Simulation summary

gaseous AsN, name: arsenic mononitride | binary-encounter-Bethe (BEB) theory on G0W0 levels//ωB97X-D3(BJ) (remark: not checked against measurements) | total electron-impact ionization cross section at 12 eV: 0.158 Å² | total electron-impact ionization cross section at 15 eV: 1.04 Å² | total electron-impact ionization cross section at 20 eV: 2.36 Å² | total electron-impact ionization cross section at 30 eV: 4.06 Å² | total electron-impact ionization cross section at 50 eV: 5.31 Å² | total electron-impact ionization cross section at 70 eV: 5.49 Å²
gaseous RhCl2Br, name: bromodichlororhodium | binary-encounter-Bethe (BEB) theory on G0W0 levels//ωB97X-D3(BJ) (remark: not checked against measurements; a ground state's spin is unsure) | total electron-impact ionization cross section at 12 eV: 0.698 Å² | total electron-impact ionization cross section at 15 eV: 3.03 Å² | total electron-impact ionization cross section at 20 eV: 7.08 Å² | total electron-impact ionization cross section at 30 eV: 12.1 Å² | total electron-impact ionization cross section at 50 eV: 16.0 Å² | total electron-impact ionization cross section at 70 eV: 16.7 Å²
gaseous HfCl4(NCMe), name: (acetonitrile)tetrachlorohafnium | binary-encounter-Bethe (BEB) theory on G0W0 levels//ωB97X-D3(BJ) (remark: not checked against measurements) | total electron-impact ionization cross section at 12 eV: 0.399 Å² | total electron-impact ionization cross section at 15 eV: 3.77 Å² | total electron-impact ionization cross section at 20 eV: 9.61 Å² | total electron-impact ionization cross section at 30 eV: 17.5 Å² | total electron-impact ionization cross section at 50 eV: 23.5 Å² | total electron-impact ionization cross section at 70 eV: 24.5 Å²
gaseous HfF3(NH2), name: amidotrifluorohafnium | binary-encounter-Bethe (BEB) theory on G0W0 levels//ωB97X-D3(BJ) (remark: not checked against measurements) | total electron-impact ionization cross section at 12 eV: 0.123 Å² | total electron-impact ionization cross section at 15 eV: 0.467 Å² | total electron-impact ionization cross section at 20 eV: 2.28 Å² | total electron-impact ionization cross section at 30 eV: 5.28 Å² | total electron-impact ionization cross section at 50 eV: 8.29 Å² | total electron-impact ionization cross section at 70 eV: 9.49 Å²
gaseous ZnEt(OH), name: ethyl(hydroxo)zinc | binary-encounter-Bethe (BEB) theory on G0W0 levels//ωB97X-D3(BJ) (remark: not checked against measurements) | total electron-impact ionization cross section at 12 eV: 0.329 Å² | total electron-impact ionization cross section at 15 eV: 1.38 Å² | total electron-impact ionization cross section at 20 eV: 3.60 Å² | total electron-impact ionization cross section at 30 eV: 6.94 Å² | total electron-impact ionization cross section at 50 eV: 9.95 Å² | total electron-impact ionization cross section at 70 eV: 10.8 Å²
gaseous ZrF4(PH3), name: tetrafluoro(phosphine)zirconium | binary-encounter-Bethe (BEB) theory on G0W0 levels//ωB97X-D3(BJ) (remark: not checked against measurements) | total electron-impact ionization cross section at 12 eV: 0.0155 Å² | total electron-impact ionization cross section at 15 eV: 0.376 Å² | total electron-impact ionization cross section at 20 eV: 2.86 Å² | total electron-impact ionization cross section at 30 eV: 6.90 Å² | total electron-impact ionization cross section at 50 eV: 10.8 Å² | total electron-impact ionization cross section at 70 eV: 12.3 Å²
gaseous As(OH)3, name: trihydroxyarsine | binary-encounter-Bethe (BEB) theory on G0W0 levels//ωB97X-D3(BJ) (remark: not checked against measurements) | total electron-impact ionization cross section at 12 eV: 0.121 Å² | total electron-impact ionization cross section at 15 eV: 0.910 Å² | total electron-impact ionization cross section at 20 eV: 2.75 Å² | total electron-impact ionization cross section at 30 eV: 5.65 Å² | total electron-impact ionization cross section at 50 eV: 8.38 Å² | total electron-impact ionization cross section at 70 eV: 9.22 Å²
gaseous NbCl5(CO), name: carbonylpentachloroniobium | binary-encounter-Bethe (BEB) theory on G0W0 levels//ωB97X-D3(BJ) (remark: not checked against measurements) | total electron-impact ionization cross section at 12 eV: 0.308 Å² | total electron-impact ionization cross section at 15 eV: 3.28 Å² | total electron-impact ionization cross section at 20 eV: 9.13 Å² | total electron-impact ionization cross section at 30 eV: 17.0 Å² | total electron-impact ionization cross section at 50 eV: 23.1 Å² | total electron-impact ionization cross section at 70 eV: 24.3 Å²
gaseous CoF2(NH2), name: amidodifluorocobalt | binary-encounter-Bethe (BEB) theory on Hartree-Fock orbitals with an ωB97M-V threshold (remark: not checked against measurements) | total electron-impact ionization cross section at 12 eV: 0.0570 Å²
gaseous InCl2(OH), name: dichloro(hydroxo)indium | binary-encounter-Bethe (BEB) theory on G0W0 levels//ωB97X-D3(BJ) (remark: not checked against measurements) | total electron-impact ionization cross section at 12 eV: 0.0238 Å² | total electron-impact ionization cross section at 15 eV: 1.54 Å² | total electron-impact ionization cross section at 20 eV: 4.35 Å² | total electron-impact ionization cross section at 30 eV: 8.09 Å² | total electron-impact ionization cross section at 50 eV: 11.5 Å² | total electron-impact ionization cross section at 70 eV: 12.3 Å²
gaseous B2Br4, name: diboron tetrabromide | binary-encounter-Bethe (BEB) theory on G0W0 levels//ωB97X-D3(BJ) (remark: not checked against measurements) | total electron-impact ionization cross section at 12 eV: 0.795 Å² | total electron-impact ionization cross section at 15 eV: 3.99 Å² | total electron-impact ionization cross section at 20 eV: 9.25 Å² | total electron-impact ionization cross section at 30 eV: 15.6 Å² | total electron-impact ionization cross section at 50 eV: 19.9 Å² | total electron-impact ionization cross section at 70 eV: 20.2 Å²
gaseous SbOCl3, name: trichlorooxoantimony | binary-encounter-Bethe (BEB) theory on G0W0 levels//ωB97X-D3(BJ) (remark: not checked against measurements) | total electron-impact ionization cross section at 12 eV: 0.113 Å² | total electron-impact ionization cross section at 15 eV: 1.52 Å² | total electron-impact ionization cross section at 20 eV: 5.10 Å² | total electron-impact ionization cross section at 30 eV: 10.0 Å² | total electron-impact ionization cross section at 50 eV: 14.0 Å² | total electron-impact ionization cross section at 70 eV: 14.8 Å²